{"compound": "B₂Ca₂Pt₇Sr", "space_group": "R3̄m", "method": "r2SCAN", "interband contribution to ε2 at 3 eV": 9.6, "interband contribution to ε2 at 5 eV": 5.9}
{"compound": "Ir₄Sr₃Zn₂", "space_group": "C2/m", "system": "193Ir Mössbauer spectrum", "method": "r2SCAN", "site-averaged isomer shift δIS (rel. to Ir metal) [mm/s]": 1.48}